Simulation summary

compound; space group; system; method; remark; highest phonon wavenumber at q = 0 (without LO–TO splitting) [cm⁻¹]
trigonal GaBN₂; P3m1; -; PBEsol; without LO-TO splitting; 1050
tetragonal Cs₂CdTiO₄; I4̄; -; PBEsol; without LO-TO splitting; 767
TiNbGa2As2; P4mm; -; PBEsol; without LO-TO splitting; 277
cubic PtCuGaZn; F4̄3m; -; PBEsol; without LO-TO splitting; 179
HfTiZr4Sn4; P4/m; -; PBEsol; without LO-TO splitting; 243
BaAl2TiO6; P4/mmm; -; SevenNet-0 (machine-learned potential); without LO-TO splitting; 937
cubic CoRu₂Sb; Fm3̄m; -; PBEsol; without LO-TO splitting; 217
rhombohedral BaTaP₂; R3̄m; -; PBEsol; without LO-TO splitting; 356
trigonal Fe₇Mn₃; P3m1; -; MACE-MPA-0 (machine-learned potential); without LO-TO splitting; 234
α-NbO2; I41/a; +1% biaxial strain in the (001) plane; PBEsol; without LO-TO splitting; 733
rhombohedral HfNb₃Mo₃Al; R3; -; MACE-MPA-0 (machine-learned potential); without LO-TO splitting; 256
triclinic C₃₄H₄₂N₆NiS₄; P1̄; at 1.5 GPa; r²SCAN+D3(BJ); without LO-TO splitting; 3240
CdSnSeTe; -; free-standing 2D crystal; PET-OMat-S (machine-learned potential); without LO-TO splitting; 157
Nb5Mn4Ru; P4/mmm; -; SevenNet-0 (machine-learned potential); without LO-TO splitting; 266
trigonal RuGe₄; P3₁21; -; PBEsol; without LO-TO splitting; 259
trigonal YTiTaO₆ (yttrium titanium tantalate); P3̄1c; -; SOGGA11; without LO-TO splitting; 738
hexagonal ZrNi₃Ge₂; P6₃/mmc; -; PET-OMat-S (machine-learned potential); without LO-TO splitting; 299
hexagonal GdPd₂In₃; P6/mmm; -; PBEsol; without LO-TO splitting; 244
Rh4Ir2In2BC; I4/mmm; -; PET-OMat-S (machine-learned potential); without LO-TO splitting; 780
trigonal InAlAs₂; P3m1; -3% biaxial strain in the (11-20) plane, other dimensions held; HSE06; without LO-TO splitting; 378
orthorhombic YCoGeSi; Cmcm; -; PET-OMat-S (machine-learned potential); without LO-TO splitting; 345
rhombohedral NaBiSTe; R3m; -; PBEsol; without LO-TO splitting; 200
tetragonal Co₂Pt₄AuPd; P4mm; -; EAM (force field); without LO-TO splitting; 240
tetragonal Ta₇Fe; I4/mmm; -; PET-OMat-S (machine-learned potential); without LO-TO splitting; 180
tetragonal Zn₆IrPt; P4/mmm; -; SevenNet-l3i5 (machine-learned potential); without LO-TO splitting; 197
cubic Ti₆GeSb; Pm3̄; -; MACE-MPA-0 (machine-learned potential); without LO-TO splitting; 293
tetragonal BaRu₂BiP; I4mm; -; PET-OMAD-S (machine-learned potential); without LO-TO splitting; 373
AlB2-type TaB2; P6/mmm; +3.6% uniaxial strain along [11-20], other dimensions held; PET-MAD-S 1.6 (machine-learned potential); without LO-TO splitting; 824
rhombohedral Ni₃Tl₂SeS; R3m; -; r2SCAN; without LO-TO splitting; 385
tetragonal Cd₄Cu₃; I4/mmm; -; PET-MAD-S 1.6 (machine-learned potential); without LO-TO splitting; 197
tetragonal Gd₂WO₆; I4̄2m; -; CHGNet 0.3.0 (machine-learned potential); without LO-TO splitting; 928
hexagonal Ca₃Hg₃As₂Sb; P6̄2m; -; PBEsol; without LO-TO splitting; 169